rev-vdW-DF2 predicts that the elementary step NH3* + Cl* ⟶ NH2* + HCl* on Cl-precovered Mo(110) at 8.9 Cl per nm² (1.12 nm² cell) (remark: this method missed its lab check on clean surfaces' barriers; the barrier may be too high, as the path starts above the reactants' lowest state; the layer rearranges into a higher form than its reference, and a lower one may exist) has a reverse activation barrier from the separately adsorbed products of 0.48 eV. optB88-vdW//rev-vdW-DF2 predicts that the reaction Si2H6* → SiH3SiH2* + H* on Ru(0001) precovered with 11.8 O per nm² (1.02 nm² cell) (remark: the same calculation in rev-vdW-DF2 missed its lab check on clean surfaces' barriers) has a reverse activation barrier from the separately adsorbed products of 0.61 eV. RPBE//rev-vdW-DF2 gives I–H bond scission in adsorbed HI on Rh(111) with an I precoverage of 6.0 × 10^14 cm⁻² (1.01 nm² cell) (remark: the saddle is mainly another motion than the bond's breaking) a reverse activation barrier from the separately adsorbed products of 1.09 eV.